Computed values

At the r2SCAN+rVV10//rev-vdW-DF2 level, adsorbed CH3O on the (100) surface of iridium (supercell area of 1.19 nm²) (remark: a forced packing, past saturation) shows an average formation energy ΔE_form per adsorbed species at 10.9 adsorbates/nm², with gaseous CH4, H2O and H2 as references of 1.34 eV.
At the rev-vdW-DF2 level, an adlayer of SiCl on Rh(100) (1.16 nm² cell) (remark: at best metastable in rev-vdW-DF2; a forced packing, past saturation) shows an average formation energy ΔE_form per adsorbed species at 11.2 adsorbates/nm², with gaseous SiH4, HCl and H2 as references of -2.77 eV.
According to RPBE//rev-vdW-DF2, an adlayer of Me-amd on Al-terminated Ni2Al3(10-11) (1.93 nm² cell, Me-amd: N,N'-dimethylacetamidinate) (remark: not checked against measurements) has an average formation energy ΔE_form per adsorbed species at 0.5 adsorbates/nm², with gaseous CH4, NH3 and H2 as references of 3.57 eV, an average formation energy ΔE_form per adsorbed species at 1.0 adsorbates/nm², with gaseous CH4, NH3 and H2 as references of 3.60 eV, an average formation energy ΔE_form per adsorbed species at 1.6 adsorbates/nm², with gaseous CH4, NH3 and H2 as references of 3.64 eV, an average formation energy ΔE_form per adsorbed species at 2.1 adsorbates/nm², with gaseous CH4, NH3 and H2 as references of 3.68 eV, an average formation energy ΔE_form per adsorbed species at 2.6 adsorbates/nm², with gaseous CH4, NH3 and H2 as references of 3.96 eV and an average formation energy ΔE_form per adsorbed species at 3.1 adsorbates/nm², with gaseous CH4, NH3 and H2 as references of 4.19 eV.
At the optB88-vdW//rev-vdW-DF2 level, an adlayer of atomic Cl on Al/Cu-terminated θ-CuAl2(101) (1.41 nm² cell) (remark: not checked against measurements) shows a ΔEf per adsorbate at 0.7 nm^-2 vs. Cl2(g), mean of -2.45 eV, a ΔEf per adsorbate at 2.8 nm^-2 vs. Cl2(g), mean of -2.42 eV, a ΔEf per adsorbate at 4.3 nm^-2 vs. Cl2(g), mean of -2.40 eV and a ΔEf per adsorbate at 5.7 nm^-2 vs. Cl2(g), mean of -2.34 eV.
At the rev-vdW-DF2 level, an adlayer of acac on Al-terminated NiAl(100) (1.49 nm² cell, acac: acetylacetonate) (remark: not checked against measurements) shows an average formation energy ΔE_form per adsorbed species at 0.7 adsorbates/nm², with gaseous CH4, H2O and H2 as references of 1.72 eV, an average formation energy ΔE_form per adsorbed species at 1.3 adsorbates/nm², with gaseous CH4, H2O and H2 as references of 1.78 eV, an average formation energy ΔE_form per adsorbed species at 2.0 adsorbates/nm², with gaseous CH4, H2O and H2 as references of 1.81 eV, an average formation energy ΔE_form per adsorbed species at 2.7 adsorbates/nm², with gaseous CH4, H2O and H2 as references of 1.85 eV and an average formation energy ΔE_form per adsorbed species at 3.3 adsorbates/nm², with gaseous CH4, H2O and H2 as references of 2.22 eV.